DFT results

Task: estimate the r²SCAN+rVV10//rev-vdW-DF2 result for CH3CH2CH2(a) → CH3CH2CH(a) + H(a) on the Rh(111) facet (remark: not checked against measurements; the slab's lower magnetic state isn't used).
Answer: ΔrE for separately adsorbed species -0.45 eV